Computed values

Crystal	Symmetry	System	Theory	Remark	log10 permeability in atoms/(m·s) at 100 °C	log10 permeability in atoms/(m·s) at 400 °C	log10 permeability in atoms/(m·s) at 800 °C
zirconium diboride	P6/mmm	migration of the C interstitial, C replacing and ejecting B, fastest direction in the (001) plane, under 1 bar CH$_4$ + 1 bar H$_2$, assuming dilute solution and no compound	PBEsol + harmonic transition-state theory on rescaled r2SCAN geometries and vibrations	not checked against measurements	-62.5	-22.2	-3.2
Ni$_2$Al$_3$	P$\bar{3}$m1	migration of the Br interstitial, stable site: Br in place of Ni, Ni pushed out, fastest path inside the (001) plane, 1 bar partial pressure of Br$_2$, dilute, no compound forming	RPBE + harmonic transition-state theory on rescaled r2SCAN geometries and vibrations	not checked against measurements; the lowest interstitial has a host atom off its site, which may take a high barrier to reach; one saddle of the network is mostly a move of host atoms, with an assumed prefactor; reaching this path from the most stable site may cost more	-38.8	-13.7	-2.0
titanium disilicide	Cmcm	migration of the B interstitial, boron substitutes for and ejects a lattice silicon atom during migration, along [001], where diffusion is fastest, exposed to B$_2$H$_6$ and H$_2$ at 1 bar each, hypothetical dilute solid solution with no compound formed	r2SCAN + harmonic transition-state theory	not checked against measurements; one hop wasn't confirmed by a DFT saddle, so a barrier may be higher; reaching this path from the most stable site may cost more	-21.6	0.2	10.4
tantalum nitride	P$\bar{6}$2m	migration of the O interstitial, O takes an N lattice site and ejects that atom along the path, in the (001) plane along its fastest direction, under 1 bar of O$_2$ gas, ideal dilute solution with no compound formed	RPBE + harmonic transition-state theory on rescaled r2SCAN geometries and vibrations	not checked against measurements; a lower path may have been missed; beyond the dilute limit, so only a formal value	-19.6	-2.6	5.3